Computed values

With TASK on r2SCAN geometries, we obtain for In2O3 (Ia-3) with Tl on 1.56% of the In sites (4.8×10²⁰ cm⁻³) (periodic array of neutral dopants, site beside 6 O, at the undoped r2SCAN lattice, site symmetry 2, no spin-orbit coupling) (remark: the same calculation in HSE06 missed its lab check; another form is close in energy, and other methods may prefer it; other states lie between the host-like edges) a calculated bandgap shift upon doping, measured between the host-like band edges of -0.070 eV. Calculations on BP (F-43m) at 3.12% Ge occupancy of the P site (1.3×10²¹ Ge atoms per cm³) (regularly spaced neutral dopants, constrained to the pristine r2SCAN cell, no SO coupling) with TASK on r2SCAN geometries (remark: the same calculation in HSE06 missed its lab check) yield a calculated bandgap shift upon doping, measured between the host-like band edges of -0.119 eV. With LAK on r2SCAN geometries, we obtain for AlN in the P63mc structure containing 6.7×10²⁰ sulfur impurities per cubic centimeter on 1.39% of the nitrogen lattice positions (periodic array of neutral dopants, undoped r2SCAN lattice, site symmetry m, no SOC) (remark: not checked against measurements; other states lie between the host-like edges) a calculated bandgap shift upon doping, measured between the host-like band edges of 0.044 eV.